Calculated properties

Compound  Functional  Remark  ΔG_ads (harmonic approximation, 200 °C, 10 Pa) [eV]  ΔG_ads (harmonic approximation, 300 °C, 10 Pa) [eV]  ΔG_ads (harmonic approximation, 400 °C, 10 Pa) [eV]
MoO₂Br on the (110) surface of molybdenum  RPBE//rev-vdW-DF2  the same calculation in rev-vdW-DF2 missed its lab check on binding energies; some starts fell apart, so it may be short-lived  -2.38  -2.08  -1.78